First-principles data

Crystal  System  Functional  Lattice constant a [Å]  Lattice constant c [Å]  Density [g/cm³]  Mean distance to the nearest neighbour [Å]  Mean distance from the S site to its first shell of neighbours [Å]  observed
hexagonal copper(II) sulphide  at 2.5 gigapascals  PBEsol  3.715  16.03  4.972  2.160  2.206  CuS (covellite, P63/mmc) at ambient pressure: a = 3.79 Å, density = 4.68 g/cm³ (specific gravity)